DFT results

Task: estimate the LAK on r2SCAN geometries result for an In atom (bonded to 4 O; to 5 O without the defect; 2.44 Å from the defect) at an O vacancy holding one H (charge +1; as H on metal; the missing O was bonded to 3 In and 1 Zn; nearest metals Zn at 1.9 Å, In at 2.0 Å, In at 2.4 Å, In at 2.4 Å and Ga at 3.5 Å) in amorphous InGaZnO4 (remark: such values missed their lab check, which had only other elements; a learned potential made the glass).
Answer: quadrupole coupling C_Q of ¹¹⁵In 333 MHz